When Cu(hfac)(cod) adsorbed on Al-terminated θ-CuAl2(001) precovered with 1.6 hfac per nm² (1.83 nm² cell, cod: 1,5-cyclooctadiene, hfac: hexafluoroacetylacetonate) is calculated with optB88-vdW//rev-vdW-DF2 (remark: the same calculation in rev-vdW-DF2 missed its lab check on clean surfaces; the surface itself rearranges; the layer rearranges into a higher form than its reference, and a lower one may exist; an adsorbed state may be short-lived; it may split as it lands; a bond is so stretched that an adsorbate may be little more than its pieces; the clean surface was searched harder than the layer; it binds differently on the clean surface), the ΔE_ads relative to the clean surface (positive = weaker adsorption) is 0.39 eV.

We ran rev-vdW-DF2//r2SCAN+rVV10 on the etch step (*Si)2SiBr2 + Cl(g) → (*Si)SiBr2Cl + *Si• (Cl• breaking the Si-Si back bond; once the site has reacted with 1 Br2) on mono-Br-terminated Si(100)-(2×1) (one Br bonded to each dimer atom) (simulation cell with a 1.18 nm² cross-section parallel to the surface) (remark: r2SCAN+rVV10 missed its lab check on barriers; includes the strain of a crowded layer; its electronic state is in doubt; one ligand starts as a bridge to another atom; other bonds change too; semilocal DFT tends to lower or remove radicals' barriers) and found that its barrier height measured from the adsorbed state is 0.25 eV and its reverse reaction barrier is 1.59 eV.

When P63mc 4H-SiC with 0.781% substitution of C by Sb (3.8×10²⁰ cm⁻³) (periodic array of neutral dopants, site beside 4 Si (hexagonal), at the undoped r2SCAN lattice, a competing form, moved to the site beside 4 Si (quasi-cubic), site symmetry 3m) is calculated with r²SCAN (remark: not checked against measurements), the energy relative to the preferred configuration with 3m site symmetry is 0.01 eV, the mean Sb nearest-neighbour bond length is 2.316 Å, the shortest bond length around Sb is 2.315 Å, the largest first-shell Sb–neighbor separation is 2.319 Å and the shift of Sb away from its nominal lattice site is 0.05 Å.

We ran ωB97M-V/SMD//B3LYP-D4 on aqueous oxidation of an edge SiH₂-Si linkage in an H-terminated 10-atom Si cluster that represents the (100) surface, by peracetic acid in the presence of HF (3 more explicit waters, c(etchant) = 1 mol/L, etchant preassembled, oxidation in multiple steps) (remark: this method missed its lab check) and found that its gas-phase electronic energy component of the Gibbs free energy of activation at 25 °C is 84.6 kJ mol⁻¹, its continuum solvation contribution to ΔG‡ at 25 °C is -21.0 kJ mol⁻¹, its ZPE contribution to ΔG‡ at 25 °C is 1.7 kJ mol⁻¹, its thermal enthalpy term ΔH‡_therm of the Gibbs energy of activation at 25 °C is 2.0 kJ mol⁻¹ and its −TΔS contribution to ΔG‡ at 25 °C is 53.5 kJ mol⁻¹.

When the aqueous conversion of [Zn(C5H7NO4)(H2O)3] (trigonal bipyramidal, singlet, ligand bound by 1 amine N and 1 carboxyl O) to [Zn(C5H7NO4)(H2O)] (tetrahedral, singlet, ligand bound by 1 amine N and 2 carboxyl O) (balanced by liquid water; ligand, in any protonation state: L-glutamate) is calculated with PBE0-D3(BJ)/SMD//B3LYP-D4 with no outer waters (remark: not checked against measurements), the standard Gibbs energy change (ΔG°, 25 °C) is -3.9 kJ mol⁻¹.

When gaseous SiH2(OEt) (name: ethoxodihydridosilicon) is calculated with binary-encounter-Bethe (BEB) theory on G0W0 levels//ωB97X-D3(BJ) (remark: not checked against measurements), the total electron ionization cross section at 10 eV is 0.236 Å², the total electron ionization cross section at 12 eV is 0.545 Å², the total electron ionization cross section at 15 eV is 1.65 Å², the total electron ionization cross section at 20 eV is 4.23 Å², the total electron ionization cross section at 30 eV is 8.00 Å² and the total electron ionization cross section at 50 eV is 11.0 Å².

We ran optB88-vdW//rev-vdW-DF2 on SiHCl3 adsorbed on Si-terminated tetragonal MoSi2(112) precovered with 16.9 Si per nm² (1.24 nm² cell) (remark: the same calculation in rev-vdW-DF2 missed its lab check on clean surfaces; the surface itself rearranges; the layer rearranges into a lower form than its reference; the layer has a lower arrangement that the search missed) and found that its adsorption energy E_ads (negative = bound) is -0.54 eV and its ΔE_ads relative to the clean surface (positive = weaker adsorption) is -0.04 eV.

When the gas-phase reaction SiBr₃I + HI → SiBr₂I₂ + HBr is calculated with CCSD(T)//ωB97X-D3(BJ) (remark: the same calculation in ωB97M-V missed its lab check on activation energies; its basis overbinds saddles with such heavy atoms, so the barrier is probably too low), the 298 K activation enthalpy for the singlet channel measured from the separated-reactant asymptote is 173.5 kJ mol⁻¹.

When a pair made of a substitutional Ga impurity at the Hf site and a vacancy on the O sublattice in hafnium zirconate (Pc) (polar orthorhombic phase, Hf and Zr in alternate (001) planes, charge +2, spin 1/2, on the O site with 2 Hf and 1 Zr at a mean 2.11 Å, about C1 symmetry, nucleus: Zr with 7 O at 2.02 to 2.32 Å, 2.32 Å from the atom with the most spin) is calculated with r2SCAN on HSE06 geometries (remark: the isotropic part is numerically unsure by about 3 MHz; the isotropic part lacks core polarization; in a test radical the isotropic part was over 25% off the all-electron value), the isotropic component of the ⁹¹Zr hyperfine tensor is 9.10 MHz.

We ran transition-state theory on r2SCAN+rVV10 with PBEsol's prefactor on a single Sb atom adsorbed at an A-type, square-microfaceted step of Ru(0001) (remark: this method missed its lab check on barriers; the program warned about an electronic state; the slab's magnetism may be an artefact; the prefactor is assumed, and may be tenfold off) and found that its per-path rate constant for interlayer exchange down the step at 25 °C is 0.011 s⁻¹, its per-path rate constant for interlayer exchange down the step at 100 °C is 8.2 s⁻¹, its per-path rate constant for interlayer exchange down the step at 250 °C is 15000 s⁻¹ and its per-path rate constant for interlayer exchange down the step at 400 °C is 950000 s⁻¹.

We ran r2SCAN ΔSCF on a Ga atom (with a share of the trapped electrons; neighbours O at 1.89, 1.92 and 1.94 Å; nearest metal In at 2.60 Å; 1.66 Å from the defect) at an O vacancy with one H 2.1 Å away (charge -1; as H on metal; the missing O was bonded to 3 Ga; the metals nearest to the vacant site are Ga at 1.7 Å, In at 1.7 Å, Ga at 2.7 Å, Ga at 3.3 Å and Ga at 3.4 Å) in In-Ga-O in the amorphous phase (In:Ga at. ratio 1:1) (remark: not checked against measurements; a learned potential made the glass; metals trap two of the electrons, and in HSE06 such forms are almost never as stable as charge +1; includes a lasting rearrangement of the glass; without the cell's charged background, about 0.2 eV higher per unit of positive charge) and found that its Ga 2p XPS binding energy shift vs. the mean over Ga atoms in the defect-free film is -0.07 eV.

When the reaction CoCp(CO)2* → Co(CO)2* + (Cp)* on Si-terminated CoSi2(111) precovered with 6.1 Co per nm² (1.49 nm² of surface per periodic cell) is calculated with optB88-vdW//rev-vdW-DF2 (remark: the same calculation in rev-vdW-DF2 missed its lab check on clean surfaces' barriers; DFT didn't follow the whole path; the clean surface's value is doubtful), the E_TS(covered) − E_TS(clean), both relative to the gas phase is -1.56 eV.